First-principles data

Crystal, Space group, Functional, Result
Na3Ce3ThS8, R-3m, r2SCAN+rVV10, magnetization 0.030 T
Rb2AsH, "Cmcm, No. 63", r2SCAN+rVV10 shifted to the HSE06 gap, static refractive index n(0) 1.97; high-frequency dielectric constant ε_∞ 3.87; n at 589 nm 2.31; Δn(λ → ∞) 0.181; double refraction for 589 nm light 0.524; direct optical absorption onset E_onset at 1 μm⁻¹ 1.96 eV
BaMgAg2In, "I-4m2, No. 119", r2SCAN, unscreened plasma frequency 4.77 eV; root mean square (RMS) electron velocity on the Fermi surface 6.64 ×10⁵ m/s; electrical resistivity times electron MFP 15.5 ×10⁻¹⁶ Ω m²; minimum unscreened plasma frequency 3.65 eV; maximum Drude plasma frequency 5.24 eV; electrical resistivity times electron mean free path (ρ·λ) for transport along the best axis 13.0 ×10⁻¹⁶ Ω m²
La6Ga2C, "P21/c, No. 14", r2SCAN, average Bader charge of La 0.94 e; average Bader charge of Ga -1.83 e; average Bader charge of C -1.99 e
Rb2VI5, "Cm, No. 8", r2SCAN+U+rVV10, formation enthalpy -1.09 eV atom⁻¹
ScMgSb, P4/nmm, r2SCAN, absorptive part of the interband relative permittivity at 3 eV 12; absorptive part of the interband relative permittivity at 5 eV 10
V3NiIr2, "Cmmm, No. 65", r2SCAN, absorptive part of the interband relative permittivity at 0.5 eV 98; absorptive part of the interband relative permittivity at 0.75 eV 62; absorptive part of the interband relative permittivity at 1 eV 38; absorptive part of the interband relative permittivity at 1.25 eV 30; absorptive part of the interband relative permittivity at 1.5 eV 32; absorptive part of the interband relative permittivity at 2 eV 41
CoIr3, "I4/mmm, No. 139", r2SCAN, absorptive part of the interband relative permittivity at 3 eV 21; absorptive part of the interband relative permittivity at 5 eV 8.0